Simulation summary

SrTiO3–BaTiO3 perovskite superlattice with (110) orientation, 3/1 cation-layer stacking, stress-free
functional: DFT-PBEsol
remark: not checked against measurements
formation energy relative to 0.75 perovskite SrTiO3 + 0.25 perovskite BaTiO3: 16.9 meV per formula unit